* orthorhombic GeSiCSn (Pmm2): GGA-PBEsol density of states within about 0.2 eV of the Fermi level 0.297 states/eV per atom, mean Fermi velocity 8.051 10⁵ m/s
* trigonal MoTiN2 (P-3m1), constrained to the HfMoN2 lattice: r²SCAN density of states within about 0.2 eV of the Fermi level 0.308 states/eV per atom